First-principles data

Na<sub>2</sub>Cd (space group #194), (21-30) facet; r²SCAN+rVV10; work function φ: 2.60 eV
Ba<sub>5</sub>Sc<sub>2</sub>NbO<sub>9</sub>Br<sub>2</sub> (space group #99); r²SCAN+rVV10; formation energy from the elements: -3.20 eV/atom
Re<sub>3</sub>Si<sub>4</sub>Te<sub>3</sub> (space group #229); r²SCAN+rVV10; shear modulus: 116 GPa; E-modulus: 278 GPa
tellurium dioxide (space group #19); derived from HSE06, and from the study of self-trapping (r²SCAN+rVV10, with the carrier's self-interaction removed), with any spin-orbit correction; calculated E<sub>g</sub> (incl. any SOC shift) − STH level depth: 3.10 eV
CaMgTeSe (space group #11); a fit to the RPA's screening (on r²SCAN's bands); reciprocal screening length: 1.21 Å⁻¹
WC-type niobium mononitride, (10-10) facet; r2SCAN meta-GGA; surface energy: 2.88 J m⁻²
MgTi<sub>2</sub>O<sub>2</sub>(AsO<sub>4</sub>)<sub>2</sub> (space group #14); r²SCAN+rVV10, without spin-orbit coupling, over all directions; conduction-band effective mass: 8.46 mₑ
Ta<sub>3</sub>SiC (space group #63), (1 3 0) facet; r2SCAN meta-GGA; work function φ: 4.29 eV
W3Mo2N6 (space group P63/mcm); r2SCAN meta-GGA; B<sub>0</sub>: 318 GPa
half-Heusler titanium cobalt antimonide; r2SCAN meta-GGA; B<sub>0</sub>: 154 GPa
YAlO3 (space group Pnma); HSE06 hybrid DFT; calculated minimum direct band gap: 7.36 eV
Y<sub>8</sub>HfN<sub>11</sub> (space group #99); r2SCAN meta-GGA; mean atomic volume: 14.9 Å³/atom